Calculated properties

DFT-HSE06 predicts that CaPt2BP (I4mm) has a density of states within about 0.2 eV of the Fermi level of 0.285 states/eV per atom.
DFT-PBEsol gives ordered W$_{0.2}$Mo$_{0.8}$C (P$\bar{6}$m2, no. 187) a density of states within about 0.2 eV of the Fermi level of 0.204 states/eV per atom, a shear modulus (Hill average) of 261.0 GPa, a Young's modulus (Hill average) of 637.1 GPa, an elastic constant C11 of 663.2 GPa, an elastic constant C12 of 233.7 GPa and an elastic constant C13 of 184.1 GPa.
DFT-PBEsol gives B$_{2}$GaN$_{2}$P (I$\bar{4}$m2, no. 119) (+2.4% biaxial strain in the (001) plane) a calculated smallest direct gap of 0.875 eV.
DFT-r2SCAN gives Cu$_{8}$Ru (I4/mmm, no. 139) (at 12 GPa) a density of states within about 0.2 eV of the Fermi level of 0.599 states/eV per atom.
optB86b-vdW gives CoGeSTe (Cm, no. 8) (on the lattice of SnGeSTe) a calculated band gap of 0.00 eV.
DFT (LDA) gives Sc2S (P4/nmm) (remark: doubtful: it includes the strain energy of another functional's geometry) a formation energy of -1.42 eV/atom.
DFT-r2SCAN predicts that CuSr$_{2}$ (I4/mmm, no. 139) (on the lattice of Sr2Au) has a resistivity at 300 K of 24.3 μΩ cm.
PET-OMat-S (machine-learned potential) predicts that CMoNTi (P2/m, no. 10) has a formation energy of -0.74 eV/atom.